DFT results

Within transition-state theory on r2SCAN+rVV10, the reaction Si-O + H2 → Si-H + H-O of one molecule with one Si-O bond in organosilicate glass (SiCOH) with 25% of its bridges as Si-CH2-Si (Si32C16O48H32 model) (for one 1.63 Å Si–O bond selected for low transition-state energy, attacked Si coordinated by 3 O and 1 C, leaving O by 2 Si, Si–O–Si angle 138°) (remark: not checked against measurements; the glass is a bond-switching model; no tunnelling or back reaction) is found to have a common logarithm of the preexponential factor A in s⁻¹ (T = 900 °C, zero-point contribution included) of 9.2. Within r2SCAN, AlB2-type MgB2 (remark: not checked against measurements) is found to have a Mg s-orbital share of the PDOS at E_F of 4 %, a Mg p-orbital share of the PDOS at E_F of 3 %, a PDOS_Mg-d(E_F)/ΣPDOS(E_F) of 1 %, a B s-orbital share of the PDOS at E_F of 1 % and a B p-orbital share of the PDOS at E_F of 91 %. the aqueous equilibrium [RuF5(H2O)]²⁻ ⇌ [RuF5(OH)]³⁻ + H⁺ was studied in ωB97M-V/SMD//B3LYP-D4 with 12 explicit outer waters (remark: this method missed its lab check; the method's mean absolute error on like measurements is 1.6 log units), where its dissociation constant (pKa, 25 °C) equals 10.5 and its standard Gibbs free energy change for the reaction at 25 °C equals 60.0 kJ mol⁻¹. TaN (space group Fm-3m) (in tension along [111], other stresses relaxed) was studied in RPBE (remark: the same calculation in r2SCAN missed its lab check; in r2SCAN the structure is unstable, or nearly so, even before it's strained; another distortion may set in much earlier; earlier instabilities weren't tested), where its tensile σ_ideal (first true-stress peak) equals 91.7 GPa. Within r2SCAN, Zn at the Cu/TiN coincidence phase boundary with (111) planes facing each other and N-terminated TiN (solute coverage 1 atom per 0.66 nm², 4:3 coincidence cell, 30° rotation, TiN strained -2.4% and -2.4%) (remark: this method missed its lab check; an idealized interface, with no sites tried inside the TiN) is found to have a Δ(2γ_int) per solute atom in the Rice-Wang model, solute on the Cu fracture surface (negative = embrittling) of -0.24 eV and an areal change in interface separation energy caused by the solute, solute left on the Cu surface of -0.06 J/m². CH2CO adsorbed on Si-terminated CoSi2(111) was studied in detailed balance with unit sticking on r2SCAN+rVV10//rev-vdW-DF2 (remark: the same calculation in rev-vdW-DF2 missed its lab check on binding energies), where its log10(k_d/s⁻¹) for desorption at 200 °C equals -2.5, its log10(k_d/s⁻¹) for desorption at 300 °C equals 1.1 and its log10(k_d/s⁻¹) for desorption at 400 °C equals 3.6. The band of the bend of OH bonded to Si (mixed with the Si-O stretch of OH bonded to Si; 3 modes per cell) at the reacting site after the step O-H* + HfCl4 → O-HfCl3* + HCl on α-cristobalite SiO2(101) surface with 4.9 single silanol groups per nm² (1.6 nm² supercell) was studied in PBEsol (remark: such values missed their lab check in r2SCAN+rVV10; the product may have lower forms; less sure, as it couples to atoms that were held), where its harmonic vibrational frequency (intensity-weighted average) equals 857 1/cm. Within harmonic transition-state theory on optB88-vdW//rev-vdW-DF2, CH3CH* → CH3C* + H* on Ni/Si-terminated NiSi(111) (remark: the same calculation in rev-vdW-DF2 missed its lab check on barriers) is found to have a log10 of the forward rate coefficient in s⁻¹ at 200 °C of 2.6, a log10 of the forward rate coefficient in s⁻¹ at 300 °C of 4.5, a log10 of the forward rate coefficient in s⁻¹ at 400 °C of 5.9 and a log10 of the reverse rate coefficient in s⁻¹ per surface site at 300 °C, for unit coverages of the reacting species of 3.8. Within PBE0-D3(BJ), gaseous Sr(triaz)2 (triaz: 1,3-diisopropyltriazenido) is found to have a dipole moment of 0.00 D, a HOMO eigenvalue of -5.80 eV, a computed HOMO–LUMO gap of 5.07 eV, a zero point energy of 1064.9 kJ mol⁻¹, a S⦵(298 K) of 730 J/(mol K) and a harmonic wavenumber of the strongest infrared band of 1419 1/cm. Within HSE06 on r2SCAN geometries, a Ga atom (bonded to 5 O; 3.44 Å from the defect) at an O vacancy holding one H (charge +1; as H on metal; the missing O was bonded to 3 In and 1 Zn; nearest metals In at 2.0 Å, In at 2.2 Å, Zn at 2.3 Å, In at 2.4 Å and Zn at 3.2 Å) in amorphous In-Ga-Zn oxide (In:Ga:Zn = 4:1:1) (remark: such values missed their lab check; a learned potential made the glass) is found to have a C_Q(⁷¹Ga) of 13.5 MHz. Within HSE06 on r2SCAN+rVV10 geometries, a free-standing (100) film of 6 cation layers cut from polar orthorhombic (Pca21) ZrO2 (polar axis c, with 2 × (O replaced by NH) on each face per 26 Å² cell) (remark: not checked against measurements; sensitive to the arrangement of H; the k-mesh can miss a band edge) is found to have an ionisation potential averaged over the two faces of 6.02 eV, a mean of the top- and bottom-surface EAs of 1.80 eV and a computed energy band gap (counting any surface states) of 4.21 eV. Within PBEsol (partly with r2SCAN force constants) + T-matrix and Boltzmann transport, Hf on Ga's site in ZnInGaO4 (space group R3m) (ordered model, charge +1, no free-carrier scattering, averaged over directions) (remark: the same calculation in r2SCAN missed its lab check on dopants that give free carriers; the defect's scattering is probably a little low; the real, disordered material conducts heat much less well) is found to have a lattice thermal conductivity at 300 K for a defect concentration of 1 × 10¹⁷ cm⁻³ of 23.2 W m-1 K-1, a κ_ph (T = 300 K, n_def = 1 × 10¹⁸ cm⁻³) of 23.2 W m-1 K-1, a lattice thermal conductivity at 300 K for a defect concentration of 1 × 10¹⁹ cm⁻³ of 22.8 W m-1 K-1, a lattice thermal conductivity at 300 K for a defect concentration of 1 × 10²⁰ cm⁻³ of 19.8 W m-1 K-1 and a κ_L at 300 K with 1 × 10²¹ defects/cm³ of 11.9 W m-1 K-1. Within HSE06 on r2SCAN geometries (VASP), Zr_Si at the (4,1) SF on (0001) in C1 Si1 (space group P6_3mc, hexagonal) (polytype 4H, Zhdanov numbers along the outward normal of the Si face, net charge 0) (remark: not checked against measurements) is found to have a segregation energy at the site closest to the fault plane (relative to the bulk cubic site, negative if bound) of 0.226 eV and a segregation energy at the most favorable site near the fault (relative to the bulk cubic site, negative if bound) of 0.012 eV. an isolated Na⁰–Pd⁰ atom pair (lowest-energy state found, with respect to the isolated atoms) was studied in scalar-relativistic MP2 (remark: not checked against measurements), where its V(r = 1.2 Å) equals 34.08 eV, its V(r = 1.3 Å) equals 21.44 eV, its V(r = 1.4 Å) equals 13.55 eV, its V(r = 1.5 Å) equals 8.535 eV, its V(r = 1.6 Å) equals 5.333 eV and its V(r = 1.8 Å) equals 1.873 eV. Within HSE06, the H_i defect in diamond cubic Si (space group Fd-3m, cubic) (net charge -1 e) (remark: from a small supercell, whose images affect the defect strongly) is found to have a d(H–Si) to the closest Si atom of 1.73 Å, a H–Si stretching force constant for the nearest Si atom of 1.3 eV/Å², an interatomic distance r between H and its 2nd–4th closest Si atoms of 2.45 Å, a H–Si stretching force constant for the 2nd to 4th nearest Si atoms of -0.6 eV/Å², a H–Si distance (5th to 7th nearest Si atoms) of 2.62 Å and a H–Si stretching force constant for the 5th to 7th nearest Si atoms of 0.8 eV/Å². gaseous Te(NMe2)(OH) (name: (dimethylamido)(hydroxo)tellurium) was studied in binary-encounter-Bethe (BEB) theory on Hartree-Fock orbitals with an ωB97M-V threshold (remark: not checked against measurements), where its total ionization cross section at an incident electron energy of 10 eV equals 0.573 Å², its total ionization cross section at an incident electron energy of 12 eV equals 1.37 Å², its total ionization cross section at an incident electron energy of 15 eV equals 2.73 Å², its total ionization cross section at an incident electron energy of 20 eV equals 5.58 Å², its total ionization cross section at an incident electron energy of 30 eV equals 9.84 Å² and its total ionization cross section at an incident electron energy of 50 eV equals 13.3 Å².